Calculated properties

Au2SnCuIn2 (P-4m2) by SevenNet-l3i5 (machine-learned potential) => energy of formation -0.08 eV/atom
Ca2PtPd (Fm-3m) by HSE06 => energy of formation -0.85 eV/atom
TiAuIn2 (P4/mmm) by BLYP => energy of formation -0.09 eV/atom
Ag2CuTaTe4 (P-42m) by PBEsol => energy of formation -0.19 eV/atom